GaAlSb2 (P-4m2), W replacing Ga, ordered phase of the alloy / HSE06 (remark: spin-orbit coupling matters here, and is left out; less sure for a partly filled d or f shell; a charge may not be stable) / transition level ε(0/-) measured from the VBM: 0.99 eV / transition level ε(0/-) measured down from the CBM: 0.10 eV
a-InGaO (In:Ga = 1:5), O atom (bonded to 3 Ga at 1.86 to 1.87 Å), pristine, quenched model 3 / LAK on r2SCAN geometries (remark: such values missed their lab check; a learned potential made the glass) / nuclear quadrupole coupling constant C_Q of ¹⁷O: 5.60 MHz
decomposition of N2H4* into NH2NH* and H* over Ir(211) with MeCp preadsorbed at 1.6 × 10¹⁴ cm⁻², periodic surface cell of 1.82 square nanometres / rev-vdW-DF2 / TS N···H distance (bond cleavage): 1.48 Å / TS imaginary mode frequency with a frozen slab (absolute value): 1039 cm-1 / total net Bader charge of the adsorbed species in the TS geometry: 0.01 e / ΔZPE‡ (forward): -0.22 eV
reaction [Pb(C3H4N2)(H2O)5]²⁺ + C3H4N2 ⇌ [Pb(C3H4N2)2(H2O)4]²⁺ + H2O in aqueous solution, ligand, in any protonation state: pyrazole / ωB97M-V/SMD//B3LYP-D4 with 12 explicit outer waters (remark: this method missed its lab check; the method's mean absolute error on like measurements is 2.5 log units) / base-10 logarithm of the binding constant K at 25 °C: 0.8 / standard-state reaction Gibbs free energy (25 °C): -4.6 kJ/mol
short-circuited TiN(111)/wz-Al0.67Sc0.33N(0001)/TiN(111) heterostructure with each electrode terminated by its Ti plane, 8 cation planes thick, ordered alloy with zigzag chains of the rarer cation, rock-salt TiN strained to fit the film, single domain, with Y in place of all the outermost cations at its top interface, polarized away from the top interface / r2SCAN+rVV10 (remark: not checked against measurements; the electrode is strained by up to 5.6%; carriers spilled into the film in r2SCAN+rVV10, so barriers and fields reflect a pinned band edge, not the interface) / out-of-plane polarization ratio P_mid-film/P_bulk: 111 %
aqueous conversion of [TaO(C2H4NO2)2(OH)2]⁻ (pentagonal bipyramidal, singlet, ligand bound by 2 amine N and 2 carboxyl O) to [TaO(C2H4NO2)(C2H5NO2)(OH)3]⁻ (octahedral, singlet, ligand bound by 1 amine N and 1 carboxyl O, protonated at amine N), balanced by liquid water; ligand, in any protonation state: glycinate / r2SCAN-D4/SMD//B3LYP-D4 with no outer waters (remark: not checked against measurements) / standard Gibbs energy change at 25 °C: 11.4 kJ/mol
adsorbate-free Ge(100) with tilted dimers in a p(2×2) arrangement, band of the Mo-O stretch of O bonded to Mo (one mode per cell) at the reacting site after the step MoO2Cl2 → MoO2Cl* + Cl*, slab model with a cell area of 1.3 nm² / rev-vdW-DF2 (remark: the product may have lower forms) / harmonic wavenumber: 938 cm-1
cubic strontium titanium trioxide (Pm-3m), Pt replacing Sr / r2SCAN (remark: this charge state isn't settled) / r_min(Pt–O), charge state q = 0: 2.03 Å / Pt off-site displacement, q = 0: 1.55 Å
fluorinated β-Ga2O3(010) with 11.6×10¹⁴ F/cm², reaction Ga* + 3 F* + 2 CF3COOH(g) → Ga vacancy + GaF(CF3COO)2(g) + 2 HF(g) at a top Ga atom (originally bonded to 3 F and 2 O), in-plane supercell area: 1.37 nm2 / ωB97M-V//r2SCAN+rVV10 (remark: r2SCAN+rVV10 missed its lab check on which materials etch; the surface is metastable, as it has a lower form) / energy of the overall reaction per atom removed: 4.53 eV
gaseous SeH(OtBu), name: (tert-butoxo)hydridoselenium / binary-encounter-Bethe (BEB) theory on G0W0 levels//ωB97X-D3(BJ) (remark: not checked against measurements) / total ionization cross section at an incident electron energy of 70 eV: 17.9 Å² / total ionization cross section at an incident electron energy of 100 eV: 17.4 Å² / total ionization cross section at an incident electron energy of 200 eV: 13.7 Å² / total ionization cross section at an incident electron energy of 500 eV: 7.95 Å² / total ionization cross section at an incident electron energy of 1000 eV: 4.80 Å²
rock salt magnesium monoxide, Hf replacing Mg, charge 0, spin 1, about C2h symmetry, nucleus: Mg with 6 O at 2.07 to 2.11 Å, 3.05 Å from the atom with the most spin, mean of 2 alike / r2SCAN on HSE06 geometries (remark: the sign means little, as η is near 1) / ²⁵Mg nuclear quadrupole coupling constant: -2.40 MHz
amorphous oxide with a metal composition of In:Ga:Zn = 2:1:3, O atom (bonded to 2 In and 1 Zn; 3.96 Å from the defect) at an O vacancy holding one H (charge -1; as H on metal; the missing O was bonded to 2 In and 2 Zn; nearest metals Zn at 1.8 Å, Zn at 1.9 Å, In at 2.4 Å, In at 3.1 Å and Zn at 3.5 Å) / r2SCAN (remark: not checked against measurements; a learned potential made the glass; the structure isn't a minimum in HSE06; it may ionize in a larger cell; metals trap two of the electrons, and in HSE06 such forms are almost never as stable as charge +1; without the cell's charged background, about 0.2 eV higher per unit of positive charge; with the core hole its sign may differ) / initial-state O 1s binding energy relative to the average for oxygen in the defect-free film: -0.59 eV / initial-state ΔBE(O 1s) vs. the same atom without the defect: -0.06 eV